DFT results

Calculations on Ta4C2PS (space group P-6m2, No. 187) with r²SCAN yield a calculated band gap of 0.00 eV. Calculations on RbLi2CuS2 (space group I4/mmm, No. 139) with optB88-vdW yield a calculated band gap of 2.61 eV.